{"compound": "bare TiN(100) versus amorphous SiO2 with 4.1 OH per nm²", "system": "initial uptake of bis(tert-butylimido)bis(dimethylamido)molybdenum after the inhibitor trimethoxy(propyl)silane (100 Pa; a layer with a one-molecule gap in each cell wherever it stays), precursor at 10 Pa", "method": "transition-state theory on optB88-vdW//r2SCAN+rVV10 (no better than guessing on published processes)", "remark": "r2SCAN+rVV10 missed its lab check on sticking probabilities; first steps on ideal surfaces, not a film's selectivity; one patch of a glass that a learned potential made; the limits are for a further step that takes 1 s or no time; the slab has a lower form; this approach missed its lab check on selectivity; uptake on SiO2 may be too high; uptake on TiN(100) may be too high", "lower limit of lg(r_TiN(100)/r_SiO₂) at 150 °C": -18.6, "log10 of the TiN(100)/SiO₂ uptake rate ratio, upper limit, at 150 °C": -9.5}